{"compound": "Hg3S2Se", "space_group": "I-4m2", "method": "DFT (r2SCAN)", "total energy minus that of the P-4m2 configuration in which 22% of pairs are unlike [meV per atom]": 0.707}